Within r2SCAN+rVV10, amorphous Ta69Si23Al8 oxide (remark: a learned potential made the glass) is found to have a mean Born charge (Al) of 3.21 e, a mean Born charge (O) of -2.22 e, a mean Born charge (Si) of 3.79 e and a mean Born charge (Ta) of 5.78 e. amorphous In80Ga20 oxide was studied in r2SCAN+rVV10 (remark: a learned potential made the glass; this method failed its lab check; its conductivities tend to be low), where its Allen-Feldman thermal conductivity (600 K) equals 0.889 W/(m K).